DFT results

LDA gives orthorhombic gallium arsenate (space group Cmmm) a ΔEf of -1.68 eV/atom. Experiment gives GaAsO4 (P3121) a formation enthalpy of -240.6 kcal/mol (298 K).